Relaxed structures from a DFT study of interstitial O near the interface of HfO2 on Si(001)

They can include metastable forms and reference structures, such as a clean host or a free molecule. Learned potentials proposed many of the starting structures, and made any amorphous part.

A periodic cell (H4Hf39O91Si104), relaxed in r2SCAN:
238
Lattice="10.8885 0 0 0 10.8885 0 -0.3885 -0.5417 31.6355" pbc="T T T"
Si 1.063 0.246 0.046
O 6.545 9.679 0.036
Si 2.526 2.989 0.254
O 1.101 3.781 0.385
Si 7.773 8.582 0.443
Si 5.383 10.8 0.471
Si 2.481 8.303 0.61
Si 0.028 5.009 0.655
Si 5.827 4.995 0.695
Si 7.402 3.168 0.779
Si 1.127 6.76 1.833
Si 6.509 1.353 1.947
Si 3.925 4.005 1.871
Si 6.729 6.853 1.88
Si 3.927 9.523 1.922
Si 9.254 3.996 1.953
Si 9.407 9.652 2.036
Si 0.279 0.499 2.144
Si 10.505 2.497 3.242
Si 2.518 5.387 3.182
Si 7.861 -0.036 3.321
Si 5.113 2.619 3.327
Si 7.972 5.431 3.311
Si 10.609 8.027 3.263
Si 5.245 8.093 3.251
Si 2.337 10.714 3.254
Si 1.116 3.939 4.486
Si 3.71 1.245 4.606
Si 6.543 4.016 4.607
Si 3.849 6.719 4.596
Si 6.541 9.453 4.641
Si 9.197 1.275 4.729
Si 9.314 6.719 4.692
Si 1.105 9.328 4.671
Si 10.687 5.3 5.938
Si 5.138 -0.09 5.953
Si 2.44 2.656 5.959
Si 7.868 2.669 6.028
Si 5.201 5.373 5.971
Si 2.487 8.017 6.011
Si 7.935 8.114 5.988
Si 10.631 10.771 5.977
Si 1.096 1.28 7.311
Si 6.507 1.27 7.339
Si 3.832 4.002 7.327
Si 9.297 4.005 7.324
Si 6.571 6.745 7.317
Si 3.829 9.428 7.33
Si 1.131 6.654 7.354
Si 9.286 9.444 7.369
Si 2.48 -0.069 8.649
Si 7.91 -0.073 8.7
Si 5.188 2.646 8.702
Si 10.65 2.646 8.678
Si 2.499 5.342 8.731
Si 7.956 5.397 8.651
Si 5.21 8.091 8.679
Si 10.659 8.063 8.69
Si 3.817 1.274 10.043
Si 9.297 1.302 10.034
Si 6.602 4.041 9.996
Si 1.154 9.451 10.01
Si 1.124 3.98 10.072
Si 3.883 6.728 10.058
Si 9.3 6.716 10.059
Si 6.549 9.445 10.057
Si 5.182 -0.068 11.402
Si 10.707 -0.049 11.353
Si 2.491 2.631 11.432
Si 7.973 2.72 11.361
Si 5.264 5.365 11.398
Si 10.68 5.373 11.425
Si 2.525 8.119 11.381
Si 7.905 8.058 11.394
Si 6.543 1.4 12.637
Si 9.317 9.464 12.61
Si 3.899 4.001 12.739
Si 1.207 6.74 12.736
Si 1.147 1.281 12.815
Si 9.328 4.028 12.809
Si 6.585 6.697 12.827
Si 3.847 9.453 12.806
Si 7.964 0.034 13.816
Si 10.669 8.127 13.969
Si 5.249 2.679 14.141
Si 2.624 5.397 14.103
Si 2.519 -0.055 14.205
Si -0.153 2.705 14.18
Si 7.973 5.351 14.217
Si 5.196 8.066 14.159
Si 6.671 9.578 15.154
Si 9.217 1.307 15.31
Si 9.453 6.745 15.418
Si 1.107 9.395 15.438
Si 1.297 4.072 15.517
Si 3.949 1.287 15.565
Si 6.578 4.006 15.612
Si 3.903 6.708 15.65
Si 8.116 8.338 16.431
Si 10.325 10.595 16.55
Si 5.553 -0.018 16.74
Si 0.33 5.85 16.709
Si 1.968 7.601 16.673
Si 7.672 2.288 16.797
Si 2.915 2.959 16.88
Si 5.141 5.201 17.105
O 9.18 9.483 17.193
O 6.626 1.103 17.338
O 6.977 7.639 17.316
O 4.034 4.009 17.578
O 5.011 9.883 17.948
O 10.598 0.43 18.007
H 8.376 2.841 17.98
H 2.135 8.018 18.083
O -0.006 5.409 18.223
O 2.359 2.323 18.276
O 5.736 5.76 18.526
Hf 5.989 8.019 19.017
Hf 9.239 10.25 19.297
Hf 1.005 1.414 19.446
O 7.734 8.996 19.372
O 1.698 10.315 19.517
O 3.931 7.919 19.551
Hf 3.703 10.029 19.684
O 10.589 2.859 19.763
O 8.59 6.168 19.81
O 8.109 0.934 19.86
O 4.355 1.09 19.899
O 6.001 3.038 19.996
Hf 10.129 4.88 19.966
Hf 3.965 3.197 20.158
O 10.143 8.762 20.272
O 2.519 4.59 20.444
Hf 6.855 4.98 20.415
O 8.523 3.798 20.642
O 5.523 9.759 20.595
Hf 6.27 0.941 20.744
O 6.54 7.153 20.731
O 10.509 0.396 20.769
O 2.116 1.999 21.038
O 4.851 5.091 21.029
Hf 3.375 6.652 21.104
Hf 8.413 7.872 21.136
Hf 9.237 2.033 21.362
Hf 0.896 9.61 21.447
O 0.396 5.312 21.513
O 1.562 7.678 21.531
O 2.987 10.1 21.611
O 7.689 9.92 21.835
O 7.335 1.982 22.162
O 4.085 2.917 22.199
Hf 1.708 3.844 22.248
O 4.452 7.712 22.309
O 9.189 6.377 22.372
O -0.182 2.865 22.52
O 6.944 4.962 22.472
O 5.285 0.498 22.613
Hf 3.243 0.904 22.711
Hf 5.751 9.149 22.716
O 10.245 8.774 22.815
O 3.076 5.479 22.884
Hf 0.212 6.809 22.956
O 1.132 -0.204 23.231
Hf 5.05 4.576 23.183
O 7.475 8 23.207
O 9.265 0.814 23.356
O 2.089 2.3 23.649
Hf 8.681 9.793 23.674
Hf 0.255 1.522 24.047
O 0.924 5.097 24.019
Hf 7.889 6.049 23.978
Hf 6.855 1.525 24.081
O 1.702 7.796 24.287
O 5.969 3.266 24.398
O 6.762 10.4 24.375
O 3.382 -0.2 24.47
O 5.798 6.045 24.475
O 5.064 8.638 24.734
O 10.002 6.72 24.799
Hf 2.682 6.065 24.892
O 3.736 4.33 25.025
O 8.62 4.469 25.166
Hf 1.743 9.634 25.225
O 0.3 2.919 25.479
O 5.258 1.343 25.598
O 0.798 0.45 25.746
O 8.082 1.589 25.728
Hf -0.3 4.871 25.721
O 8.948 9.682 25.668
O 7.73 7.097 25.804
Hf 4.857 10.306 25.89
Hf 5.762 7.298 26.075
Hf 4.543 3.076 26.292
O 3.729 6.921 26.418
O 1.489 5.72 26.496
Hf 9.484 7.834 26.535
O 0.45 8.737 26.683
Hf 7.904 3.369 26.832
O 6.067 4.319 26.821
O 3.139 9.538 26.776
O 6.329 9.263 27.027
O 2.631 2.768 27.187
Hf 8.102 -0.047 27.268
Hf 0.613 1.903 27.29
O 9.882 3.459 27.326
O 9.963 6.064 27.466
O 9.915 0.592 27.795
O 4.589 0.379 27.937
O 7.196 1.786 27.986
Hf 2.394 6.809 28.031
O 6.24 6.826 28.116
O 9.01 8.992 28.189
O 1.56 0.314 28.43
O 4.839 3.052 28.617
O 3.788 5.468 28.604
Hf 0.034 9.827 28.601
O 7.918 4.403 28.706
Hf 5.95 4.961 28.837
Hf 3.222 10.022 28.813
O 1.736 8.561 28.946
O 0.692 3.073 29.013
Hf 2.638 3.802 28.952
Hf 10.211 4.684 28.975
O 1.281 5.502 29.112
O 7.033 -0.347 29.158
Hf 5.729 1.26 29.246
Hf 6.483 8.573 29.169
O 4.508 8.566 29.269
O -0.332 -0.384 30.432
O 3.034 2.945 30.646
O 7.657 7.576 30.552
O 4.555 0.099 30.669
O 5.482 4.877 30.762
H 7.213 2.23 30.941
O 9.872 4.941 30.897
H 2.745 7.006 31.141
O 1.851 0.86 31.571
O 1.352 9.093 31.617

A periodic cell (H4Hf39O91Si104, charge +1, net moment 1 μB), relaxed in r2SCAN:
238
Lattice="10.8885 0 0 0 10.8885 0 -0.3885 -0.5417 31.6355" pbc="T T T"
O 1.135 9.142 0.101
O 1.706 1.671 0.231
O 1.005 4.136 0.335
Si 7.474 8.254 0.353
Si 10.843 10.251 0.405
Si 5.284 10.666 0.396
Si 7.365 3.113 0.702
Si 5.743 4.879 0.661
Si 10.765 5.266 0.695
Si 2.286 8.126 0.665
Si 0.987 1.083 1.632
Si 9.151 9.299 1.679
Si 6.475 1.267 1.815
Si 3.821 9.459 1.817
Si 3.952 4.041 1.908
Si 9.194 4.024 1.884
Si 6.545 6.702 1.869
Si 1.101 6.698 2.042
Si 2.466 -0.023 3.135
Si 10.644 2.576 3.062
Si 7.938 10.788 3.082
Si 5.171 8.077 3.189
Si 10.542 8.091 3.216
Si 5.162 2.599 3.26
Si 2.536 5.332 3.253
Si 7.94 5.428 3.282
Si 9.297 1.254 4.486
Si 1.12 3.936 4.501
Si 1.081 9.485 4.502
Si 6.579 9.453 4.5
Si 3.808 1.258 4.597
Si 6.561 4.002 4.571
Si 3.842 6.734 4.599
Si 9.299 6.736 4.649
Si 5.224 -0.093 5.898
Si 10.64 -0.065 5.901
Si 2.466 2.637 5.933
Si 7.959 2.632 5.883
Si 10.698 5.335 5.904
Si 5.211 5.368 5.941
Si 2.451 8.116 5.892
Si 7.916 8.121 5.928
Si 1.11 1.285 7.281
Si 6.586 1.282 7.264
Si 3.84 4.009 7.295
Si 9.319 3.994 7.254
Si 1.14 6.726 7.282
Si 6.577 6.748 7.281
Si 3.85 9.448 7.253
Si 9.292 9.467 7.288
Si 2.504 -0.067 8.606
Si 5.23 2.648 8.637
Si 10.669 2.663 8.642
Si 7.971 5.385 8.597
Si 5.204 8.097 8.631
Si 10.66 8.095 8.639
Si 7.941 -0.061 8.659
Si 2.505 5.385 8.67
Si 3.846 1.285 9.992
Si 9.318 1.315 10.005
Si 1.137 4.013 10.026
Si 6.616 4.045 9.962
Si 3.888 6.741 10.027
Si 9.311 6.721 10.007
Si 1.167 9.462 9.976
Si 6.556 9.456 10.006
Si 10.724 -0.036 11.329
Si 7.983 2.725 11.338
Si 7.91 8.062 11.347
Si 5.194 -0.061 11.371
Si 2.512 2.65 11.381
Si 5.271 5.37 11.367
Si 10.688 5.388 11.396
Si 2.528 8.125 11.359
Si 6.552 1.403 12.622
Si 9.323 9.467 12.579
Si 3.908 4.006 12.718
Si 1.212 6.747 12.722
Si 1.167 1.299 12.784
Si 9.337 4.038 12.788
Si 6.594 6.706 12.797
Si 3.854 9.463 12.785
Si 7.969 0.029 13.805
Si 10.669 8.134 13.955
Si 5.25 2.681 14.131
Si 2.629 5.396 14.092
Si 5.202 8.069 14.14
Si 2.523 -0.044 14.191
Si -0.142 2.711 14.163
Si 7.976 5.359 14.2
Si 6.668 9.581 15.154
Si 9.228 1.306 15.297
Si 9.453 6.754 15.411
Si 1.104 9.406 15.429
Si 1.301 4.078 15.52
Si 3.948 1.292 15.571
Si 6.581 4.012 15.603
Si 3.909 6.709 15.64
Si 8.117 8.345 16.434
Si 10.324 10.6 16.564
Si 0.329 5.859 16.711
Si 1.973 7.609 16.662
Si 5.552 -0.016 16.753
Si 7.677 2.288 16.782
Si 2.915 2.965 16.899
Si 5.148 5.203 17.112
O 9.173 9.492 17.213
O 6.633 1.105 17.339
O 6.985 7.652 17.337
O 4.04 4.012 17.605
O 10.595 0.431 18.031
H 8.381 2.836 17.969
O 5.013 9.9 17.985
H 2.154 8.035 18.069
O -0.013 5.417 18.231
O 2.365 2.343 18.314
O 5.744 5.762 18.542
Hf 5.991 8.022 19.028
Hf 9.227 10.252 19.32
O 7.729 8.994 19.411
Hf 0.999 1.41 19.464
O 3.928 7.928 19.587
O 1.693 10.319 19.562
Hf 3.698 10.033 19.72
O 10.587 2.858 19.803
O 8.093 0.931 19.905
O 4.329 1.102 19.947
O 8.601 6.173 19.859
O 5.982 3.041 20.041
Hf 10.138 4.879 19.975
Hf 3.939 3.209 20.157
O 10.136 8.773 20.309
Hf 6.85 4.988 20.44
O 2.505 4.607 20.474
O 5.512 9.782 20.642
O 8.517 3.802 20.653
O 10.499 0.402 20.808
Hf 6.25 0.975 20.782
O 6.536 7.153 20.753
O 2.09 2.01 21.076
O 4.843 5.099 21.055
Hf 3.364 6.659 21.126
Hf 8.411 7.863 21.169
Hf 9.228 2.044 21.387
Hf 0.876 9.617 21.493
O 0.38 5.302 21.555
O 1.549 7.681 21.572
O 2.958 10.122 21.665
O 7.693 9.902 21.873
O 7.329 1.996 22.209
O 4.044 2.94 22.222
Hf 1.702 3.84 22.278
O 4.448 7.708 22.335
O 9.182 6.364 22.434
O 6.938 4.948 22.513
O -0.201 2.865 22.575
O 5.272 0.525 22.658
Hf 3.237 0.932 22.739
Hf 5.748 9.15 22.726
O 3.07 5.484 22.924
O 10.225 8.752 22.853
Hf 0.207 6.799 22.993
Hf 5.035 4.578 23.195
O 7.457 7.975 23.244
O 1.063 -0.215 23.321
O 9.224 0.833 23.433
O 2.062 2.31 23.703
Hf 8.669 9.792 23.695
Hf 7.9 6.026 24.027
Hf 0.227 1.548 24.11
Hf 6.881 1.518 24.132
O 0.935 5.089 24.084
O 1.687 7.81 24.329
O 5.9 3.236 24.429
O 6.76 10.405 24.387
O 3.336 -0.142 24.523
O 5.794 6.023 24.516
O 5.02 8.671 24.73
Hf 2.692 6.099 24.925
O 10.013 6.693 24.855
O 3.727 4.349 25.109
O 8.656 4.464 25.331
Hf 1.691 9.654 25.254
O 0.228 2.909 25.578
O 5.31 1.325 25.688
O 8.913 9.702 25.707
O 8.092 1.589 25.823
Hf -0.232 4.889 25.802
O 7.731 7.12 25.808
O 0.808 0.502 25.853
Hf 4.797 10.314 25.916
Hf 5.759 7.333 26.05
Hf 4.605 3.084 26.3
O 1.5 5.815 26.543
O 3.743 6.955 26.452
Hf 9.475 7.872 26.536
O 0.396 8.809 26.721
O 3.07 9.556 26.8
O 6.183 4.195 26.908
Hf 8.03 3.309 26.96
O 6.269 9.252 27.048
Hf 8.077 -0.097 27.344
O 2.565 2.762 27.305
Hf 0.624 1.835 27.395
O 10.063 3.462 27.582
O 9.962 6.134 27.565
O 9.892 0.555 27.899
O 4.541 0.354 27.976
O 6.229 6.781 28.047
O 7.224 1.749 28.115
Hf 2.495 6.814 28.102
O 8.945 8.958 28.207
O 1.489 0.26 28.612
O 3.885 5.435 28.582
O 4.845 3.021 28.672
Hf -0.044 9.755 28.732
O 8.007 4.42 28.81
Hf 3.16 9.988 28.841
Hf 6.028 4.972 28.881
Hf 2.819 3.784 29.015
O 1.657 8.511 29.016
Hf 10.145 4.863 29.072
O 1.353 5.324 29.066
O 4.316 8.353 29.116
O 6.943 -0.435 29.209
Hf 6.314 8.495 29.165
Hf 5.711 1.196 29.293
O 0.74 2.757 29.513
O 7.335 7.24 30.447
O 10.121 10.186 30.53
O 4.389 -0.065 30.591
O 5.359 4.808 30.74
O 2.913 2.879 30.77
H 7.214 2.241 30.852
O 9.832 5.37 30.948
Si 1.357 2.512 31.046
H 2.555 6.879 31.159
O 5.984 8.951 31.506

A periodic cell (H4Hf39O91Si104, charge +1, net moment 1 μB), relaxed in r2SCAN:
238
Lattice="10.8885 0 0 0 10.8885 0 -0.3885 -0.5417 31.6355" pbc="T T T"
O 1.205 9.176 0.156
O 1.181 4.024 0.296
Si 2.574 3.187 0.38
Si 7.542 8.33 0.357
Si 0.05 10.313 0.418
Si 5.296 10.698 0.413
Si 0.007 5.114 0.649
O 2.186 1.643 0.686
Si 7.428 3.125 0.718
Si 5.831 4.928 0.688
Si 2.349 8.134 0.681
Si 9.225 9.359 1.69
Si 1.112 1.027 1.791
Si 6.506 1.289 1.827
Si 9.291 3.971 1.898
Si 3.988 4.104 1.94
Si 6.657 6.739 1.877
Si 3.869 9.455 1.861
Si 1.134 6.664 1.992
Si 10.709 2.545 3.13
Si 7.976 10.809 3.098
Si 5.241 8.072 3.203
Si 10.58 8.062 3.192
Si 5.181 2.595 3.269
Si 2.579 5.386 3.299
Si 8.022 5.409 3.272
Si 2.504 10.752 3.278
Si 9.334 1.241 4.524
Si 1.175 3.949 4.527
Si 6.628 9.459 4.513
Si 3.845 1.249 4.627
Si 6.599 3.998 4.557
Si 3.896 6.757 4.632
Si 1.098 9.395 4.571
Si 9.345 6.728 4.652
Si 5.27 -0.098 5.922
Si 10.666 -0.099 5.93
Si 7.984 2.628 5.896
Si 10.738 5.333 5.925
Si 5.257 5.36 5.949
Si 7.957 8.113 5.935
Si 2.505 2.634 5.958
Si 2.493 8.083 5.956
Si 1.137 1.275 7.285
Si 6.62 1.278 7.282
Si 3.88 4.004 7.305
Si 9.344 3.994 7.258
Si 1.173 6.699 7.321
Si 6.611 6.745 7.285
Si 3.883 9.451 7.272
Si 9.316 9.45 7.313
Si 2.53 -0.069 8.624
Si 10.691 2.653 8.648
Si 7.998 5.381 8.611
Si 5.235 8.09 8.644
Si 7.966 -0.072 8.682
Si 5.26 2.641 8.655
Si 2.539 5.36 8.699
Si 10.688 8.081 8.664
Si 3.866 1.285 10
Si 9.341 1.31 10.011
Si 1.157 3.996 10.036
Si 6.636 4.044 9.968
Si 3.912 6.736 10.032
Si 9.331 6.714 10.019
Si 6.576 9.45 10.018
Si 1.188 9.46 9.983
Si 10.742 -0.042 11.342
Si 8.001 2.719 11.348
Si 5.208 -0.069 11.385
Si 2.529 2.638 11.403
Si 5.29 5.365 11.379
Si 10.705 5.376 11.409
Si 2.545 8.117 11.368
Si 7.928 8.055 11.366
Si 6.562 1.4 12.62
Si 9.34 9.462 12.584
Si 3.922 4.005 12.719
Si 1.225 6.74 12.721
Si 1.179 1.29 12.793
Si 9.347 4.032 12.791
Si 6.607 6.7 12.805
Si 3.862 9.457 12.785
Si 7.979 0.023 13.819
Si 10.681 8.127 13.969
Si 5.267 2.678 14.139
Si 2.636 5.393 14.1
Si 5.205 8.062 14.147
Si 2.531 -0.056 14.202
Si -0.139 2.702 14.169
Si 7.982 5.349 14.213
Si 6.66 9.58 15.145
Si 9.23 1.308 15.304
Si 9.451 6.751 15.409
Si 1.109 9.402 15.441
Si 3.953 1.293 15.55
Si 1.292 4.076 15.503
Si 6.584 4.011 15.611
Si 3.909 6.709 15.638
Si 8.099 8.339 16.453
Si 10.316 10.593 16.573
Si 0.326 5.855 16.724
Si 1.976 7.605 16.672
Si 5.546 -0.019 16.757
Si 7.681 2.289 16.798
Si 2.899 2.956 16.887
Si 5.134 5.201 17.114
O 9.164 9.48 17.193
O 6.633 1.101 17.318
O 6.951 7.641 17.315
O 4.018 4.011 17.549
O 10.573 0.424 18.025
H 8.381 2.833 17.985
O 4.991 9.892 17.953
H 2.165 8.024 18.078
O -0.02 5.403 18.227
O 2.322 2.31 18.258
O 5.715 5.759 18.534
Hf 5.969 8.01 19.048
Hf 9.212 10.253 19.328
O 7.717 8.985 19.378
Hf 0.988 1.414 19.473
O 1.674 10.313 19.537
O 3.911 7.917 19.57
Hf 3.678 10.029 19.715
O 10.565 2.854 19.777
O 8.574 6.158 19.83
O 8.077 0.934 19.879
O 4.335 1.089 19.912
O 5.983 3.036 20.028
Hf 10.111 4.873 19.986
Hf 3.949 3.196 20.222
O 10.12 8.762 20.294
O 2.493 4.585 20.47
Hf 6.84 4.97 20.461
O 5.505 9.753 20.61
O 8.509 3.794 20.678
O 6.523 7.142 20.749
O 10.482 0.395 20.787
Hf 6.244 0.934 20.777
O 2.092 1.998 21.062
O 4.826 5.084 21.061
Hf 3.344 6.649 21.137
Hf 8.395 7.871 21.168
Hf 9.21 2.025 21.397
O 0.366 5.31 21.537
Hf 0.865 9.607 21.479
O 1.536 7.676 21.564
O 2.956 10.098 21.636
O 7.68 9.909 21.844
O 7.306 1.967 22.196
O 4.053 2.909 22.24
Hf 1.674 3.846 22.284
O 4.432 7.707 22.324
O 9.159 6.371 22.401
O -0.213 2.864 22.548
O 6.918 4.945 22.509
O 5.241 0.484 22.639
Hf 5.728 9.146 22.74
Hf 3.199 0.893 22.756
O 10.215 8.766 22.838
O 3.041 5.48 22.918
Hf 0.182 6.804 22.991
Hf 5.016 4.576 23.223
O 7.446 7.994 23.227
O 1.087 -0.194 23.257
O 9.236 0.814 23.388
O 2.051 2.305 23.682
Hf 8.652 9.791 23.705
Hf 7.869 6.041 24.013
Hf 0.218 1.531 24.091
Hf 6.822 1.513 24.121
O 0.887 5.09 24.056
O 1.648 7.796 24.33
O 5.913 3.248 24.426
O 6.742 10.39 24.377
O 3.303 -0.189 24.518
O 5.768 6.042 24.492
O 5.005 8.66 24.737
O 9.965 6.711 24.832
Hf 2.638 6.067 24.943
O 3.7 4.337 25.071
O 8.586 4.462 25.218
Hf 1.658 9.63 25.278
O 0.265 2.919 25.53
O 5.225 1.323 25.638
O 8.905 9.678 25.701
O 0.728 0.453 25.797
O 8.046 1.573 25.771
Hf 10.563 4.872 25.769
O 7.692 7.106 25.818
Hf 4.764 10.301 25.926
Hf 5.718 7.307 26.069
Hf 4.501 3.063 26.325
O 3.697 6.935 26.448
O 1.459 5.742 26.551
Hf 9.438 7.83 26.574
O 0.381 8.758 26.756
O 3.038 9.547 26.813
Hf 7.879 3.343 26.878
O 6.044 4.277 26.853
O 6.246 9.249 27.044
O 2.579 2.745 27.24
Hf 8.045 -0.084 27.316
Hf 0.54 1.893 27.351
O 9.852 3.458 27.378
O 9.926 6.059 27.507
O 9.845 0.574 27.88
O 4.506 0.361 27.962
O 7.136 1.748 28.029
Hf 2.422 6.824 28.111
O 6.171 6.793 28.076
O 8.921 8.97 28.211
O 1.451 0.302 28.565
O 4.801 3.029 28.634
O 3.766 5.42 28.623
Hf -0.059 9.793 28.705
O 7.884 4.375 28.752
Hf 5.929 4.948 28.854
Hf 3.121 10.021 28.859
Hf 2.611 3.759 29.002
Hf 10.202 4.71 29.018
O 1.644 8.562 29.047
O 0.65 3.077 29.063
O 6.922 -0.4 29.196
O 1.28 5.495 29.154
O 4.325 8.427 29.162
Hf 6.319 8.524 29.156
Hf 5.658 1.233 29.261
O 7.415 7.342 30.46
O 4.393 -0.031 30.626
O 3.007 2.732 30.64
O 10.199 10.229 30.55
O 5.391 4.825 30.77
H 7.254 2.242 30.876
O 9.839 5.113 30.924
H 2.639 6.921 31.174
O 6.007 8.987 31.564

A periodic cell (H4Hf39O91Si104, charge +2), relaxed in r2SCAN:
238
Lattice="10.8885 0 0 0 10.8885 0 -0.3885 -0.5417 31.6355" pbc="T T T"
O 0.69 3.637 0.417
Si 7.795 8.556 0.432
Si 5.33 10.682 0.428
Si 2.41 8.225 0.575
Si 7.38 3.186 0.711
Si 10.72 5.046 0.721
Si 5.955 5.146 0.663
Si 3.931 4.206 1.456
Si 6.444 1.332 1.818
Si 1.036 6.746 1.828
Si 6.777 6.911 1.947
Si 3.854 9.462 1.884
Si 9.124 4 2.024
Si 9.35 9.649 2.017
Si 0.217 0.467 2.101
Si 4.943 2.645 3.046
Si 2.471 5.339 3.03
Si 10.451 2.477 3.201
Si 5.194 8.086 3.236
Si 2.268 10.682 3.204
Si 7.783 -0.026 3.263
Si 10.527 8.018 3.252
Si 7.895 5.434 3.382
Si 1.082 3.918 4.41
Si 3.648 1.271 4.484
Si 6.385 3.989 4.5
Si 3.792 6.667 4.513
Si 1.038 9.313 4.638
Si 6.483 9.466 4.608
Si 9.13 1.263 4.681
Si 9.272 6.717 4.713
Si 5.075 -0.057 5.88
Si 2.393 2.645 5.897
Si 7.766 2.663 5.938
Si 5.119 5.346 5.926
Si 10.667 5.286 5.899
Si 2.432 7.983 5.944
Si 10.567 10.763 5.941
Si 7.876 8.125 5.968
Si 9.227 3.994 7.245
Si 3.775 9.426 7.249
Si 1.044 1.275 7.259
Si 6.447 1.272 7.294
Si 3.767 3.987 7.295
Si 1.091 6.644 7.324
Si 6.508 6.731 7.265
Si 9.233 9.444 7.349
Si 2.432 -0.081 8.597
Si 10.587 2.644 8.619
Si 7.911 5.393 8.599
Si 5.155 8.096 8.622
Si 7.857 -0.065 8.665
Si 5.14 2.645 8.669
Si 2.453 5.337 8.706
Si 10.617 8.059 8.656
Si 3.771 1.264 10.002
Si 9.253 1.305 10
Si 1.065 3.975 10.03
Si 6.563 4.041 9.959
Si 3.842 6.733 10.021
Si 9.255 6.709 10.02
Si 1.114 9.449 9.978
Si 6.5 9.441 10.014
Si 10.669 -0.045 11.321
Si 7.937 2.726 11.334
Si 5.143 -0.069 11.37
Si 2.446 2.628 11.389
Si 5.23 5.373 11.364
Si 10.639 5.374 11.396
Si 2.49 8.121 11.356
Si 7.865 8.06 11.354
Si 6.509 1.4 12.611
Si 9.28 9.464 12.579
Si 3.861 4.001 12.7
Si 1.173 6.739 12.71
Si 1.114 1.284 12.789
Si 9.296 4.032 12.789
Si 6.553 6.702 12.799
Si 3.816 9.456 12.786
Si 7.936 0.038 13.794
Si 10.639 8.133 13.944
Si 5.214 2.685 14.114
Si 2.6 5.398 14.08
Si 5.172 8.073 14.14
Si 2.491 -0.046 14.186
Si 10.712 2.711 14.162
Si 7.945 5.362 14.194
Si 6.649 9.586 15.143
Si 9.196 1.311 15.292
Si 9.431 6.752 15.401
Si 1.081 9.402 15.417
Si 1.28 4.076 15.509
Si 3.925 1.294 15.558
Si 6.553 4.012 15.585
Si 3.883 6.71 15.633
Si 8.111 8.358 16.415
Si 10.314 -0.277 16.542
Si 5.541 -0.002 16.735
Si 0.313 5.86 16.691
Si 1.949 7.61 16.655
Si 7.653 2.299 16.774
Si 2.91 2.975 16.884
Si 5.14 5.212 17.095
O 9.166 9.506 17.2
O 6.61 1.119 17.345
O 6.981 7.666 17.323
O 4.039 4.017 17.612
O 10.601 0.445 18.01
H 8.357 2.861 17.956
O 5.011 9.914 17.973
H 2.118 8.029 18.067
O -0.011 5.418 18.216
O 2.382 2.358 18.315
O 5.752 5.771 18.521
Hf 5.997 8.048 19.004
Hf 9.236 10.266 19.295
Hf 1.004 1.418 19.438
O 7.737 9.014 19.392
O 1.702 10.333 19.54
O 3.936 7.954 19.559
Hf 3.707 10.052 19.694
O 10.603 2.874 19.798
O 8.61 6.192 19.825
O 8.122 0.955 19.887
O 4.33 1.123 19.944
O 5.99 3.06 20.007
Hf 10.15 4.895 19.957
Hf 3.944 3.233 20.08
O 10.152 8.788 20.281
O 2.522 4.63 20.434
Hf 6.864 5.014 20.389
O 8.528 3.821 20.626
O 5.523 9.803 20.623
Hf 6.27 1.015 20.738
O 6.549 7.178 20.73
O 10.515 0.415 20.8
O 4.859 5.13 21.008
O 2.1 2.027 21.052
Hf 3.367 6.677 21.076
Hf 8.432 7.869 21.135
Hf 9.257 2.07 21.364
O 0.411 5.3 21.533
O 1.556 7.698 21.526
Hf 0.887 9.634 21.464
O 2.965 10.142 21.642
O 7.717 9.909 21.851
O 7.361 2.025 22.174
O 4.046 2.991 22.175
Hf 1.742 3.846 22.245
O 4.463 7.712 22.309
O 9.211 6.363 22.395
O 6.955 4.99 22.473
O 5.321 0.577 22.611
O -0.164 2.873 22.577
Hf 3.291 0.961 22.678
Hf 5.771 9.146 22.683
O 10.237 8.752 22.823
O 3.071 5.533 22.869
Hf 0.235 6.802 22.945
Hf 5.045 4.627 23.119
O 7.479 7.971 23.216
O 1.065 -0.221 23.327
O 9.239 0.863 23.441
O 2.109 2.305 23.689
Hf 8.696 9.813 23.65
Hf 7.921 6.039 23.995
Hf 6.904 1.53 24.083
Hf 0.269 1.563 24.104
O 0.966 5.1 24.066
O 1.735 7.823 24.278
O 6.76 10.406 24.347
O 3.445 -0.177 24.427
O 5.911 3.258 24.355
O 5.838 5.994 24.543
O 5.079 8.617 24.723
O 10.035 6.683 24.805
Hf 2.719 6.136 24.879
O 3.716 4.363 24.955
Hf 1.802 9.684 25.173
O 8.669 4.461 25.38
O 5.311 1.327 25.588
O 0.266 2.919 25.608
O 8.925 9.736 25.666
O 1.004 0.567 25.828
O 8.072 1.58 25.83
Hf -0.201 4.902 25.767
O 7.77 7.129 25.784
Hf 4.922 10.297 25.857
Hf 4.583 3.084 26.099
Hf 5.804 7.32 26.072
Hf 9.519 7.91 26.442
O 1.527 5.801 26.509
O 3.795 6.872 26.469
O 0.447 8.857 26.583
O 3.211 9.552 26.734
Hf 8.074 3.273 26.985
O 6.101 3.979 27.022
O 6.356 9.25 27.044
Hf 8.164 -0.086 27.352
Hf 0.771 1.833 27.392
O 2.796 2.848 27.381
O 10.022 6.201 27.509
O 10.162 3.431 27.7
O 10.022 0.583 27.79
O 4.674 0.394 27.977
Hf 2.505 6.689 28.084
O 6.333 6.752 28.086
O 7.341 1.74 28.19
O 9.07 8.977 28.154
O 1.639 0.218 28.469
O 3.947 5.358 28.623
Hf 0.101 9.741 28.562
O 8.053 4.48 28.744
Hf 3.312 9.941 28.767
Hf 6.07 4.954 28.91
O 1.768 8.447 28.856
Hf 10.137 4.942 29.019
O 1.401 5.237 29.086
O 7.097 -0.475 29.23
Hf 2.994 3.709 29.189
O 4.493 8.389 29.184
Hf 6.487 8.481 29.201
O 4.922 2.992 29.328
Hf 5.83 1.136 29.371
O 1.208 2.638 29.586
O 10.424 10.365 30.369
O 7.718 7.532 30.545
O 4.473 -0.067 30.601
O 5.628 5.214 30.791
H 7.368 2.297 30.904
O 9.839 5.103 30.94
H 2.676 6.904 31.112
Si 1.409 2.347 31.181
O 1.641 0.778 31.415
O 2.84 3.154 31.515
O 1.282 8.991 31.526
Si 0.529 -0.445 31.626
O 6.104 9.02 31.592
